First-principles data

## V_O–N complex near the a-HfO2/a-InGa3Zn2O8 interface, 1.4 Å into the amorphous InGa3Zn2O8 from interface 1
TASK results
remark: one site in one model; a metastable level in HSE06; the same calculation in HSE06 missed its lab check
transition level above valence band of amorphous InGa3Zn2O8 (0/-1): 1.08 eV